r2SCAN meta-GGA predicts that Cm(OH)2Cl (space group P21/m) has a n(H 1s) per atom summed over filled states of 0.3, an occupied H 1s band center relative to the valence band maximum of -5.74 eV, a n(Cl 3p) per atom summed over filled states of 5.5 and an occupied Cl 3p band center relative to the valence band maximum of -1.97 eV.

r2SCAN meta-GGA predicts that TiV14W (space group Cmmm) has a density of states at the Fermi level with spin-orbit coupling of 1.39 per eV per atom and a binding energy per atom relative to free atoms (SOC included) of 4.81 eV/atom.